DFT results

near-interfacial Zn-on-In defect (H added) in Al2O3 (amorphous) on In2O3(001) (bixbyite), site in bixbyite In2O3, depth 3.9 Å, origin at interface 1 by TASK (remark: one site in one model; one charge is only metastable; involves a charge at which the stack's own anions bond to each other; its depth differs with its charge; the same calculation in HSE06 missed its lab check) => transition level above valence band of bixbyite In2O3 (+2/0) -0.42 eV